At the ωB97M-V//ωB97X-D3(BJ) level, the gas-phase ion-pair formation e⁻ + GeF4(NMe3) → GeF3(NMe3)⁺ + F⁻ + e⁻ (remark: not checked against measurements) shows a thermochemical threshold energy at 0 K of 8.24 eV.

At the HSE06 on r2SCAN+rVV10 geometries level, tetragonal (P42/nmc) HfO2 with Sr on 3.12% of the cation sites and compensating vacancies on 1.56% of the O sites (clamped to the polar phase's (001) plane at -3% biaxial strain, in its own lowest orientation, one quasi-random Hf31SrO63 cell) (remark: the same calculation in r2SCAN+rVV10 missed its lab check; the tetragonal cell is distorted, and is tetragonal only on average) shows an energy relative to the polar Pca21 film of 9.4 meV per formula unit.

According to detailed balance with unit sticking on r2SCAN+rVV10//rev-vdW-DF2, Ru(acac)3 adsorbed on Al-terminated RuAl(100) (acac: acetylacetonate) (remark: the same calculation in rev-vdW-DF2 missed its lab check on binding energies) has a log10 of the desorption rate constant in s⁻¹ (200 °C) of -14.5, a log10 of the desorption rate constant in s⁻¹ (300 °C) of -8.2 and a log10 of the desorption rate constant in s⁻¹ (400 °C) of -3.7.

At the ωB97M-V//ωB97X-D3(BJ) level, the gas-phase protolysis SiH2I2 + N2H4 → SiH2INHNH2 + HI shows a reaction enthalpy at 298 K of 8.5 kJ/mol, a Gibbs energy of reaction at 100 °C and 1 bar of 11.4 kJ/mol, a Gibbs energy of reaction at 200 °C and 1 bar of 11.9 kJ/mol, a Gibbs energy of reaction at 300 °C and 1 bar of 12.3 kJ/mol and a Gibbs energy of reaction at 400 °C and 1 bar of 12.5 kJ/mol.